Calculated properties

Q: What does G0W0@r2SCAN, with r2SCAN's spin-orbit correction give for RuSSb [P2<sub>1</sub>/c, monoclinic] (light: sun, lifetime: 1, gap: G0W0, bands: semilocal)?
A: The calculated cell absorber E<sub>g</sub> is 1.34 eV.